AlNbO4 (I41md)
functional: AM05
electron effective mass m*: 1.51 m₀

Sn₄Se₇S (R3m, no. 160)
functional: SCAN+rVV10
electron effective mass m*: 0.33 m₀

cesium sodium telluride CsNaTe (P-6m2, no. 187)
functional: MS-B86bl
electron effective mass m*: 0.29 m₀

Rb₃TaSe₂Po₂ (Fmm2, no. 42)
functional: r²SCAN
electron effective mass m*: 0.96 m₀